First-principles data

hydroxylated wurtzite ZnO(0001), with 5.6 bridging OH per nm², surface O atom (bonded to 2 H and Zn; donating 2 H bonds to O; 0.6 Å above the adsorbate-free surface's top heavy atom) beside reacted BCl3 (split into BCl (on O) and 2 × Cl (on Zn)), coverage 0.92 per nm² / r2SCAN ΔSCF on r2SCAN+rVV10 geometries (remark: its lab check passed, but had no case like this; the slab has an unscreened polarization field; other products may be lower) / final-state (screening) part of the O 1s shift (relative to the substrate's own line) 1.85 eV
a-Al2O3 on bixbyite-type In2O3(001), O atom (bonded to 2 Al at 1.77 to 1.79 Å and 2 In at 2.23 to 2.46 Å; 4.4 Å from the defect's centre; at the interface) at an O vacancy (charge +2; 1.2 Å into the amorphous Al2O3 from the interface) in a stack / PBEsol ΔSCF on HSE06 geometries (remark: atoms' shifts narrowly missed their lab check; one small model of the interface) / final-state (screening) part of the O 1s shift (relative to the same atom without the defect) 0.22 eV
m-HfO2(001)/a-SiO2 heterostructure, O atom (bonded to 1 Si at 1.63 Å and 1 Hf at 1.99 Å with an angle of 103°; 2.2 Å from the defect's centre; 0.5 Å into the amorphous SiO2 from the interface) at interstitial H (charge -1; 1.3 Å into the amorphous SiO2 from the interface) in a stack / PBEsol ΔSCF on HSE06 geometries (remark: atoms' shifts narrowly missed their lab check; one small model of the interface; includes this model's interface dipole) / final-state (screening) part of the O 1s shift (relative to the mean line inside the monoclinic HfO2 without the defect) 0.64 eV
a-SiO2 on a-InGaZnO4, O atom (bonded to 3 Si at 1.76 to 1.81 Å; 4.7 Å from the defect's centre; 5.7 Å into the amorphous SiO2 from the interface) at an O vacancy (charge +2; 3.0 Å into the amorphous SiO2 from the interface) in a stack / PBEsol ΔSCF on HSE06 geometries (remark: atoms' shifts narrowly missed their lab check; one small model of the interface; includes a wider rearrangement of the stack; atoms move off their sites; includes this model's interface dipole) / final-state (screening) part of the O 1s shift (relative to the mean line inside the amorphous InGaZnO4 without the defect) 1.45 eV
a-ZrO2 on a-Al2O3, O atom (bonded to 3 Al at 1.77 to 2.04 Å and 1 Zr at 2.76 Å; 2.4 Å from the defect's centre; 1.6 Å into the amorphous Al2O3 from the interface) at an O vacancy (charge +2; 0.3 Å into the amorphous Al2O3 from the interface) in a stack / PBEsol ΔSCF on HSE06 geometries (remark: atoms' shifts narrowly missed their lab check; one small model of the interface; includes a wider rearrangement of the stack; atoms move off their sites; the defect has rebonded away from its first site) / final-state (screening) part of the O 1s shift (relative to the same atom without the defect) -0.18 eV
Al2O3/In0.5Ga0.5As(001) stack (cation-terminated substrate), O atom (bonded to 2 Al at 1.73 to 1.83 Å with an angle of 131°; 4.6 Å from the defect's centre; 2.7 Å into the amorphous Al2O3 from the interface) at an As vacancy (charge +3; 1.9 Å into the In0.5Ga0.5As from the interface) in a stack / PBEsol ΔSCF on HSE06 geometries (remark: atoms' shifts narrowly missed their lab check; one small model of the interface; the alloy is an ordered stand-in; includes a wider rearrangement of the stack; a bond of the stack has broken) / final-state (screening) part of the O 1s shift (relative to the mean line inside the amorphous Al2O3 without the defect) -0.51 eV